C16H16O2S [No. 2] / r2SCAN+rVV10 / field gradient Vzz (S) -22.6 ×10²¹ V/m² / field gradient's asymmetry (S) 0.85 / quadrupole coupling size (S) 37.9 MHz / highest NQR line (S) 21.1 MHz